Simulation summary

With r2SCAN molecular dynamics, we obtain for the recoil ejection of H from the surface of initially bare Si(100), with buckled dimers (p(2×2)), then modified (added HCl: 5.1 per nm²) (kick along the outward normal to the H atom, which has 1 H-Si bond to the surface and lies 0.81 Å below the highest atom, 1.18 nm² cell at 0 K, one trajectory after a recoil of 3.906 eV) an increase in potential energy at t = 2.05 fs of 0.92 eV, an increase in potential energy at t = 4.59 fs of 2.26 eV, an increase in potential energy at t = 8.18 fs of 3.03 eV, an increase in potential energy at t = 14.9 fs of 3.41 eV, an increase in potential energy at t = 49.8 fs of 3.63 eV and an increase in potential energy at t = 73.58 fs of 3.66 eV.
With r2SCAN molecular dynamics, we obtain for the recoil ejection of SiF2 from the surface of Si$_{0.5}$Ge$_{0.5}$ (100) (2×1) dimer-reconstructed surface, one H per dimer atom, partly F-substituted (4.9 F/nm² in place of H) (5.502 eV of recoil energy imparted along the outward normal to the entire SiF$_2$ moiety, attached via 2 Si–Si bonds with its Si lying 3.01 Å beneath the topmost atom, 1.22 nm² simulation cell, 0 K, single run) an increase in potential energy at t = 13.3 fs of 0.79 eV, an increase in potential energy at t = 28.3 fs of 2.08 eV, an increase in potential energy at t = 47.8 fs of 3.52 eV, an increase in potential energy at t = 89.8 fs of 4.85 eV, an increase in potential energy at t = 269.8 fs of 4.60 eV and an increase in potential energy at t = 383.8 fs of 4.18 eV.
With r2SCAN molecular dynamics, we obtain for the recoil ejection of TiO3 from the surface of initially bare TiN(100), then modified (N replaced by O: 8.4 per nm²) (kick along the outward normal to the group TiO3 as a whole with ligands that it shared with its neighbours, which has 2 Ti-N and 12 O-Ti bonds to the surface and whose Ti lies 0.36 Å below the highest atom, 0.71 nm² cell at 0 K, one trajectory after a recoil of 23.21 eV) an increase in potential energy at t = 80.59 fs of 17.47 eV, an increase in potential energy at t = 104.56 fs of 15.92 eV, an increase in potential energy at t = 167.63 fs of 16.64 eV, an increase in potential energy at t = 170.15 fs of 16.64 eV and an increase in potential energy at t = 199.08 fs of 15.88 eV.
Calculations on one impact of a neutral 25 eV Ar atom on α-quartz SiO$_2$(0001) with 9.7 geminal silanols per nm² after 6.3 OH per nm² were exchanged for F (incident along the normal, aimed at a point 0.1 Å from the highest Si atom, on a line that passes 1.10 Å from F 0.1 Å above the top and 1.50 Å from O 0.4 Å below the top, slab at 0 K, depths below the host's highest atom, negative above it) with r2SCAN molecular dynamics (remark: the total energy wasn't well conserved; one trajectory, not a mean) yield an increase in potential energy at t = 1.2 fs of -0.02 eV, an increase in potential energy at t = 7.1 fs of 0.12 eV, an increase in potential energy at t = 13 fs of 1.46 eV, an increase in potential energy at t = 20.4 fs of 7.07 eV, an increase in potential energy at t = 30.4 fs of 8.91 eV and an increase in potential energy at t = 54.1 fs of 14.11 eV.
Calculations on the recoil ejection of MoF from the surface of surface obtained by adding 3.6 F atoms per nm² to bare Mo(110) (MoF incl. shared ligands, outward surface-normal recoil of 9.093 eV (one trajectory), 10 Mo-Mo and 2 F-Mo surface bonds, Mo 1.43 Å below the top atom, 0.84 nm² cell, 0 K) with r2SCAN molecular dynamics yield an increase in potential energy at t = 14.61 fs of 1.29 eV, an increase in potential energy at t = 29.61 fs of 2.77 eV, an increase in potential energy at t = 46.19 fs of 4.15 eV, an increase in potential energy at t = 64.3 fs of 5.04 eV, an increase in potential energy at t = 85.42 fs of 6.28 eV and an increase in potential energy at t = 114.84 fs of 7.12 eV.
With r2SCAN molecular dynamics, we obtain for the recoil ejection of MgF from the surface of initially clean MgO(100) in which O is replaced by 2 F, 8.5 per square nanometre (kick along the outward normal to the group MgF as a whole with ligands that it shared with its neighbours, which has 3 Mg-F, 1 Mg-O and 1 F-Mg bonds to the surface and whose Mg is outermost, 1.41 nm² cell at 0 K, one trajectory after a recoil of 9.7 eV) an increase in potential energy at t = 99.52 fs of 6.12 eV.
With r2SCAN molecular dynamics, we obtain for the recoil ejection of Hf from the surface of initially bare amorphous HfO2, then modified (O replaced by 2 Br: 0.8 per nm²) (kick along the outward normal to the Hf atom, which has 5 Hf-O and 1 Hf-Br bonds to the surface and lies 1.65 Å below the highest atom, 1.19 nm² cell at 0 K, one trajectory after a recoil of 19.2 eV) (remark: a learned potential made the glass) an increase in potential energy at t = 109.49 fs of 11.68 eV, an increase in potential energy at t = 145.04 fs of 13.01 eV, an increase in potential energy at t = 184.38 fs of 14.28 eV, an increase in potential energy at t = 212.8 fs of 13.44 eV, an increase in potential energy at t = 244.82 fs of 14.58 eV and an increase in potential energy at t = 286.74 fs of 14.98 eV.
Calculations on the recoil ejection of AlF from the surface of surface obtained by adding 14.5 F atoms per nm² to bare Al(111) (outward-normal kick to the whole AlF group, 1 Al-Al and 4 Al-F bonds to the surface, Al 1.46 Å below the highest atom, 0.83 nm² cell, 0 K, one trajectory, 8.315 eV recoil) with r2SCAN molecular dynamics yield an increase in potential energy at t = 134.68 fs of 5.49 eV, an increase in potential energy at t = 170.64 fs of 6.31 eV and an increase in potential energy at t = 222.94 fs of 6.24 eV.
Calculations on the recoil ejection of Cl from the surface of non-crystalline Al$_2$O$_3$ with OH, rearranged, then with added HCl at an areal density of 3.6 nm⁻² (kick along the outward normal to the Cl atom, which has no covalent bonds to the surface and is outermost, 1.11 nm² cell at 0 K, one trajectory after a recoil of 6.957 eV) with r2SCAN molecular dynamics (remark: a learned potential made the glass) yield an increase in potential energy at t = 68.68 fs of 3.49 eV, an increase in potential energy at t = 82.18 fs of 3.88 eV and an increase in potential energy at t = 95.68 fs of 4.16 eV.